DFT results

With rev-vdW-DF2//r²SCAN+rVV10, we obtain for the reaction O-H* + SiH3(NiPr2) → O-SiH3* + HNiPr2 (first ligand exchange) on hydroxylated bixbyite In2O3(111), with 3.4 bridging OH per nm² (1.78 nm² cell) (remark: r2SCAN+rVV10 missed its lab check on barriers; a barrierless path may exist; a lower path may exist; the saddle may be that of another motion) an activation energy with respect to the adsorbed reactant of 0.45 eV, a relative energy of the transition state (zero = separated reactants) of -0.30 eV and a reverse barrier from the adsorbed products of 0.79 eV. With r²SCAN+rVV10//rev-vdW-DF2, we obtain for adsorbed NiCl on NiAl(110) (mixed Al/Ni termination, Cl precoverage 7.5 nm⁻²) (0.94 nm² cell) (remark: the same calculation in rev-vdW-DF2 missed its lab check on clean surfaces) an E_form (ref. Ni(s), HCl(g), H2(g)) of -0.05 eV and a weakening of adsorption relative to the clean surface (positive if weaker) of 0.34 eV. With BEEF-vdW on rev-vdW-DF2 geometries, we obtain for an ordered monolayer of the phosphonic acid C12H27O3P (R-PO(OH)2 → RPO3H* + ½ H2, R = dodecyl) on bare Al(111) (4.15 molecules per nm², 2 per cell) (remark: not checked against measurements) a work function of the surface without the monolayer of 4.27 eV. Calculations on an O atom (bonded to 4 Zn at 1.89 to 2.10 Å) in amorphous Ga-Zn oxide (Ga:Zn = 1:5) (defect-free, quenched sample 4) with HSE06 on r²SCAN geometries (remark: such values missed their lab check; a learned potential made the glass) yield a ¹⁷O NMR quadrupolar coupling parameter C_Q of -2.96 MHz. With harmonic transition-state theory on rev-vdW-DF2, we obtain for CNH2* dissociating to CNH* + H* on Al/Cu-terminated η2-CuAl(001) (b < c < a) (remark: this method missed its lab check on barriers) a log10(k_1/s⁻¹), forward step, T = 200 °C of 1.8, a log10(k_1/s⁻¹), forward step, T = 300 °C of 3.8, a log10(k_1/s⁻¹), forward step, T = 400 °C of 5.3 and a log₁₀(k_−1/s⁻¹), reverse step, per site with θ = 1 for each reacting adsorbate, T = 300 °C of 2.6. With rev-vdW-DF2, we obtain for MoCl5 adsorbed on Mo(110) with an Al precoverage of 14.3 nm⁻² (1.12 nm² cell) (remark: it may split as it lands) a net charge of the adsorbed species by Bader analysis of -3.25 e, a ΔΦ_ads of 0.99 eV and a highest harmonic vibrational frequency of the adsorbate of 345 cm^-1. Calculations on the reaction O(g) → O(surface) on Ir(100) + 20.4 O/nm² (adsorbed on the bare surface) (1.18 nm² cell) with rev-vdW-DF2//r²SCAN+rVV10 (remark: r2SCAN+rVV10 missed its lab check; a rebuilt layer, which a real surface needn't reach; r2SCAN+rVV10's magnetism here may be an artefact; this coverage is unstable against its neighbours, or a lower structure was missed) yield a mean energy change of the reaction on going from zero to this coverage of -4.42 eV. Calculations on the etch step CCl4(g) → CCl3 (on 1 Ir) + Cl (on 1 Ir), where the CCl3 is held only through its Cl, with no bond from its C to the surface (CCl4 breaking its C-Cl bond) on pristine IrO2(110) surface (1.20 nm² cell) with rev-vdW-DF2//r²SCAN+rVV10 (remark: not checked against measurements; a far lower form of the product probably exists; its electronic state is in doubt) yield an E_a,rev of -0.04 eV.